At the r2SCANh level, Ca2MnSnSe4 (P2/m) shows a computed width of the largest electronic gap close to E<sub>F</sub> of 1.882 eV, a computed HOMO-LUMO energy gap ΔE<sub>HL</sub> of 1.882 eV and a maximum local spin moment of 4.696 μ_B.